First-principles data

r2SCAN+rVV10 with independent particles and HSE06's gap, at 589 nm gives lithium aluminum disulfide (LiAlS₂) (space group Pmc2₁) (gap: HSE06, wavelength: 589, thickness: 500) a real part of the refractive index at 589 nm (provided the direct gap exceeds the photon energy) of 2.09 and a Δn at 589 nm (for hν < direct E_g) of 0.027.

r²SCAN predicts that LiCu₃VTe₄ (space group P-43m) has a formation energy of -0.37 eV/atom.

GGA-PBE gives LiMnPtSn (space group F-43m) a calculated E_gap of 0.00 eV.

HSE06 with spin-orbit coupling gives ZnB₂S₄ (space group I-4) a calculated E_gap of 3.66 eV.

HSE predicts that Ba₂CaCl₆ (space group P2₁/c) has a calculated E_gap of 6.60 eV.

r²SCAN predicts that YCu2As2 (space group Pnma) has a formation energy of -0.69 eV/atom.

r2SCAN+rVV10 predicts that LaCdAsO (space group P4/nmm) has a formation energy of -2.04 eV/atom.

PBEsol, on the structure from r2SCAN+rVV10 predicts that CaCdSi₂O₄(OH)₄ (space group P1) has a PBEsol high-frequency dielectric constant of 3.17.

HSE06+D3 predicts that aluminum oxybromide (AlOBr) (space group Pca2₁) has a formation energy of -2.29 eV/atom.

r2SCAN+U predicts that MgNi₃Ge₂O₈ (space group R-3m) has a calculated minimum direct energy gap of 2.98 eV.

r2SCAN+rVV10 gives MgAgSb (space group F-43m) a bulk modulus of 69 GPa.

HSE gives KTl₃F₆ (space group R3) a calculated E_gap of 4.28 eV.

r²SCAN predicts that PrBS₃ (space group P-1) (remark: 4f moments left out) has a total magnetic moment per atom of 0.00 μB/atom.

r2SCAN+U predicts that Be₄CrO₅ (space group P4₂/mmc) has a maximum on-site magnetic moment of 2.77 Bohr magnetons, a magnetisation μ_0M of 0.00 T and a lowest energy among non-FM spin configurations, referenced to FM of -489 meV per magnetic atom.

r²SCAN predicts that ABW-type CsFeSiO₄ has a total magnetic moment per atom of 0.00 μB/atom.

r²SCAN predicts that La2Pd3Cu14 (space group R-3m) has a total magnetic moment per atom of 0.00 μB/atom.